Calculated properties

Crystal	Symmetry	Case	Method	Remark	Result
amorphous In-Zn mixed oxide with a molar In-to-Zn ratio of 1:1	-	In atom (bonded to 5 O; 3.18 Å from the defect) at an O vacancy holding two H (charge +2; as one H on metal and a hydroxyl; the missing O was bonded to 2 In and 1 Zn; nearest metals Zn at 1.9 Å, In at 2.0 Å, In at 2.3 Å, In at 3.2 Å and In at 3.4 Å)	LAK on r²SCAN geometries	such values missed their lab check, which had only other elements; a learned potential made the glass	¹¹⁵In NMR quadrupolar coupling parameter C_Q 249 MHz
Fe_In-H complex near the amorphous Al2O3/bixbyite In2O3(001) interface	-	site in bixbyite In2O3, depth 3.7 Å, origin at interface 1	HISS	one site in one model; the same calculation in HSE06 missed its lab check	position of the +1/0 defect level above the bixbyite In2O3 valence band maximum 2.93 eV
elemental ruthenium (Ru)	P6_3/mmc, No. 194	Mo solute atom at the (0001) surface, (01-19) vicinal slab, no reconstruction, alternating A/B steps, avg. terrace width 10.5 Å, step type: B (close-packed, triangular microfacet), 1 Mo per 8.1 Å of step, site: step-edge Ru (substitutional)	PBEsol	converged only to about 0.04 eV	change in work function (Φ − Φ_clean) -0.04 eV
zinc-blende SiGe	F-43m	interstitial Fe, an ordered alloy, charge 0, spin 1, about Td symmetry, nucleus: Si with 4 Ge at 2.40 Å, 6.05 Å from the atom with the most spin, mean of 12 alike	HSE06	the isotropic part lacks core polarization	²⁹Si isotropic hyperfine coupling constant 0.97 MHz; anisotropic HF interaction constant b for ²⁹Si (defined by A∥ = a + 2b) -0.02 MHz
Bi substituting for Al at the Σ5 (210)[001] symmetric tilt grain boundary in fcc Al	-	one Bi atom per 0.18 nm² of boundary, pulled along its normal at 0 K with the lateral lattice held, 32-site bicrystal 4.0 Å across at its narrowest with boundaries 15 Å apart	PBEsol	not checked against measurements; a rearranged structure's, as it gave way in part first, so it may depend much on the loading steps; usually a few % past an instability	peak normal stress σ_max in an ab initio tensile test 6.7 GPa
scandium- and fluorine-doped tetragonal ZrO2 (space group P42/nmc) with Sc on 3.12% of the cation sites and F on 1.56% of the anion sites	-	zero external stress, random alloy modelled by one Zr31ScO63F SQS	HSE06 on r²SCAN+rVV10 geometries	not checked against measurements	offset of the highest occupied level from that of the polar Pca2_1 phase, aligned at the anions -0.17 eV; anion-aligned conduction band edge, with the polar Pca21 phase's conduction band edge as zero -0.01 eV
freestanding HfO2 membrane with (101) faces and 8 cation layers, derived from the polar oIII polymorph (Pca2_1)	-	polar c axis, 1 O replaced with F (2 F per O) on each face of a 36 Å² surface cell	r²SCAN+rVV10	not checked against measurements; it may have no barrier to the lower form; only metastable	deviation of the cation interplanar spacing d_1,2 from its bulk value (planes indexed from the surface with positive polarization charge) -16.0 %; deviation of the cation interplanar spacing d_2,3 from its bulk value (planes indexed from the surface with positive polarization charge) 5.8 %; deviation of the cation interplanar spacing d_3,4 from its bulk value (planes indexed from the surface with positive polarization charge) -0.6 %; deviation of the cation interplanar spacing d_4,5 from its bulk value (planes indexed from the surface with positive polarization charge) 2.4 %; deviation of the cation interplanar spacing d_5,6 from its bulk value (planes indexed from the surface with positive polarization charge) 0.8 %; deviation of the cation interplanar spacing d_6,7 from its bulk value (planes indexed from the surface with positive polarization charge) 6.1 %
ZrO2 (polar orthorhombic Pca2₁) doped with K on 6.25% of the cation sublattice and charge-balanced by vacancies on 4.69% of O sites	-	zero external stress, random alloy modelled by one Zr30K2O61 SQS	LDA	not checked against measurements; a more distorted form of the stress-free polar phase is lower	Hill average of the bulk modulus, K_H 190 GPa; modulus of rigidity (Hill average) 91 GPa
gas-phase dissociative ionization e⁻ + Sn(allyl)Me3 → Sn(allyl)Me2⁺ + CH3 + 2 e⁻	-	-	PBE0-D3(BJ)//ωB97X-D3(BJ)	not checked against measurements	thermodynamic threshold energy at 0 K 8.92 eV
ruthenium monoaluminide (RuAl)	Pm-3m, No. 221	step along [010] on the Al-terminated (100) surface, unreconstructed, one layer high, from the vicinal (501) surface with terraces 14.9 Å wide, second lowest-energy edge termination in PBEsol at midway chemical potentials, whose least coordinated atom is Al with 8 neighbours, with 0.5 fewer Al atoms per period than the crystal and its terraces would have	LDA on rescaled PBEsol geometries	the same calculation in r2SCAN+rVV10 missed its lab check	step formation energy per period at chemical potentials midway between the elemental limits 1182 meV; E_step per unit length (μ midway between the pure-element limits) 399.1 meV/Å; ruthenium-rich step-edge formation energy per repeat (μ_Ru at its pure-element value) 868 meV; aluminum-rich step-edge formation energy per repeat (μ_Al at its pure-element value) 1496 meV
gaseous ZrCl3(OMe)⁺	-	doublet, cation of: trichloro(methoxo)zirconium	ωB97X-D3(BJ)	-	distance from the zirconium centre to a ligand chlorine atom 2.275 Å; interatomic distance d(Zr-O) 2.155 Å; min ∠Cl-Zr-Cl 113 °; largest angle subtended at Zr by two Cl atoms 115 °; smallest Cl–Zr–O valence angle 104 °; widest Cl–Zr–O angle 107 °
bare Cu(111) surface	-	reaction Hf(MeCp)2Me(OMe) → Hf(MeCp)2(OMe)* + Me* (Hf(MeCp)2Me(OMe) = methoxo(methyl)bis(methylcyclopentadienyl)hafnium) at a full inhibitor layer of acetylacetone (enol) (bound by Hacac → C5H7O2* + ½ H2; 2.7 per nm²), less one molecule per cell,, at a gas pressure of 10 Pa, in a 1.48 nm² simulation cell	transition-state theory on rev-vdW-DF2//r²SCAN+rVV10	not checked against measurements; a lower path may exist; from a constrained structure, not a true saddle; the inhibitors move aside, over an unknown barrier; the product can fall back, so it assumes a further step that takes 1 s; with estimated vibrations	log10(r_net / s⁻¹) per site at 150 °C, competing reactions neglected -13.4; log10(r_net / s⁻¹) per site at 250 °C, competing reactions neglected -13.8; log10(r_net / s⁻¹) per site at 350 °C, competing reactions neglected -14.0
SiH4* → SiH3* + H* on Mo(110) precovered with 10.7 F/nm²	-	periodic surface cell of 1.12 square nanometres	optB88-vdW//rev-vdW-DF2	not checked against measurements; the layer rearranges into a higher form than its reference, and a lower one may exist; an adsorbed state may be short-lived; it may split as it lands; the layer has a lower arrangement that the search missed	ΔE_r (each adsorbed species calculated separately) -0.94 eV
Si3H8 on the Si-terminated (10-12) surface of TaSi2	-	-	detailed balance with unit sticking on optB88-vdW//rev-vdW-DF2	the same calculation in rev-vdW-DF2 missed its lab check on binding energies; some starts fell apart, so it may be short-lived	base-10 logarithm of the desorption rate constant in s⁻¹ at 200 °C 7.8; base-10 logarithm of the desorption rate constant in s⁻¹ at 300 °C 9.6; base-10 logarithm of the desorption rate constant in s⁻¹ at 400 °C 10.8
polar o-phase (Pca21) ZrO2 containing uncompensated O vacancies at a site concentration of 1.56%	-	Zr32O63 supercell, +2% biaxial strain in the (001) film plane	LDA	not checked against measurements	mean static dielectric constant at fixed strain 26.6; out-of-plane static dielectric constant at fixed strain 26.9; mean electronic dielectric constant 5.80; static dielectric tensor component ε_11 at fixed strain, with 1 along the long axis a 23.0; static relative permittivity ε_r along the b axis at constant strain 29.8; static dielectric tensor component ε_33 at fixed strain, with 3 along the polar axis c 26.9
MoF4 on Si-terminated h-MoSi2(10-11)	-	-	rev-vdW-DF2	the surface itself rearranges	shortest bond between an Mo atom of the adsorbate and an Mo atom of the surface 2.40 Å; shortest adsorbate-to-substrate Mo–Si bond distance 2.77 Å; shortest adsorbate-to-substrate F–Si bond distance 1.74 Å; longest Mo-F bond length in the adsorbate 2.26 Å
first transition state in the aqueous oxidation of the Si-Si bond of Si(GeH3)2(OH)-SiH3 (a cluster model of SiGe) by HO2⁻	-	3 further explicit waters, etchant at 1 mol/L, multistep oxidation; at this point: Si-O forms	B3LYP-D4/C-PCM	-	r(Si–Si_leaving) 2.344 Å; unsigned wavenumber of the imaginary mode 88 cm⁻¹; incipient Si–O bond length 2.357 Å; forming bond–leaving group bond angle 78 °
single Ru adatom on Co-substituted W(110) (Co in 1/4 of the top layer)	-	-	r²SCAN+rVV10	not checked against measurements; the program warned about an electronic state; the added element's arrangement is assumed	activation energy for adatom hopping along the easiest direction 0.941 eV
disilicon dinitride oxide (Si2N2O)	Cmc2_1, No. 36	pair made of a vacancy on the silicon sublattice and a substitutional fluorine impurity at the oxygen site, charge -3, atom: F with 1 Si at 1.58 Å, part of the defect	PBEsol ΔSCF on r²SCAN geometries	such values missed their lab check, which had only other elements	F 1s core-level binding energy shift relative to substitutional F on the O site in charge state +1 -4.77 eV
reaction of the OH⁻ anion with Si(OH)2F–OSi(OH)3 (model compound for SiO2) that cleaves the Si–O linkage in water	-	1 further explicit water, etchant at 1 mol/L, an alternative to the lowest path found, associative path	DLPNO-CCSD(T)/CBS//B3LYP-D4 plus ωB97M-V/SMD solvation	this method missed its lab check; with so few waters the separated reactants lie too high, so the etchant seems too reactive	Δ‡G at 25 °C (greatest increase from the reactants or any preceding local minimum) 55.8 kJ mol⁻¹
gas-phase reaction AlMe2(iPr) → AlMe2 + iPr	-	-	CCSD(T)//PBE0-D3(BJ)	not checked against measurements	bond-breaking enthalpy at 298 K 303.2 kJ mol⁻¹
carbon (C)	Fd-3m, No. 227	argon interstitial	HSE06	the carriers may be the host's own; a lower state may be missing; this method missed its lab check on levels	emission FWHM at room temperature for electron capture in charge state +1 0.36 eV
InGaZnO4 (amorphous, low density, 5.53 g/cm³)	-	O atom (neighbours Zn at 1.88 Å (which has 4 O), In at 2.07 Å (4 O), In at 2.18 Å (5 O); 3.01 Å from the defect) at an O vacancy holding one H (charge 0; as H on metal; the missing O was bonded to 4 In; nearest metals In at 2.1 Å, In at 2.2 Å, In at 2.6 Å, In at 2.7 Å and Ga at 3.6 Å)	HSE06 on r²SCAN geometries	not checked against measurements; a learned potential made the glass; this form is never the stable one in HSE06	¹⁷O Fermi contact term -26.7 MHz; smallest-magnitude principal value of the ¹⁷O hyperfine tensor -16.0 MHz; ¹⁷O HFC tensor principal value of intermediate magnitude -16.4 MHz; ¹⁷O hyperfine tensor eigenvalue of greatest magnitude -47.8 MHz
amorphous In-Ga-Zn oxide (In:Ga:Zn = 3:1:2)	-	In atom (bonded to 5 O and 1 H; to 6 O without the defect; 2.15 Å from the defect) at an O vacancy holding two H (charge 0; as two H on metals; the missing O was bonded to 4 In; nearest metals In at 1.9 Å, In at 2.2 Å, In at 2.4 Å, In at 2.4 Å and Ga at 3.4 Å)	r2SCAN	not checked against measurements; a learned potential made the glass; with the core hole its sign may differ	initial-state contribution to the In 1s binding energy shift from the average over In atoms in the defect-free film 0.34 eV; change in the atom's initial-state In 1s binding energy on introducing the defect 0.12 eV